First-principles data

* GaN(10-10) with all outermost Ga and N atoms singly capped by F and H respectively, etch step *Ga + *NH + HF(g) + HF(g) → *Ga-F + *NH-H + HF(g) (HF splitting its H-F bond over Ga and NH, with a second HF as the proton's relay), 0.99 nm² cell: r2SCAN+rVV10 (remark: the product has a lower form) interatomic distance between the newly bonded Ga and F atoms in the product 1.83 angstrom, interatomic distance between the newly bonded N and H atoms in the product 1.04 angstrom